According to r2SCAN meta-GGA, a (11-20)-oriented Y3AlN4 surface (No. 166) (5.0 Å thin film) has an ionization potential of 3.07 eV.
According to DFT (PBE), the (111) surface of vacancy-ordered double perovskite Cs2SnCl6 (Fm-3m) (6.2 Å film) has an ionization potential of 6.83 eV.
At the DFT (PBE) level, a (101)-oriented ordered Sr0.5Ba0.5H2 surface (No. 123) (3.5 Å thin film) shows an ionization potential of 4.41 eV.
At the r2SCAN meta-GGA level, the (010) surface plane of CaMgSi (calcium magnesium silicide) (No. 62) (6.6 Å thin film) shows an ionization potential of 3.74 eV.
At the BLYP level, the (10-10) surface of 4H-SiC (P63mc) (8.0 Å film, hydrogen-capped) shows an ionization potential of 4.90 eV.
According to DFT (PBEsol), the (010) surface plane of Au2S3 (gold trisulfide) (No. 43) (3.5 Å thin film) has an ionization potential of 5.39 eV.
At the DFT-LDA level, the (100) surface plane of LiGaO2 (lithium metagallate) (No. 33) (10.8 Å thin film) shows an ionization potential of 6.03 eV.
According to DFT-LDA, a (010)-oriented InGaAlAs3 surface (No. 44) (6.2 Å thin film) has an ionization potential of 5.18 eV.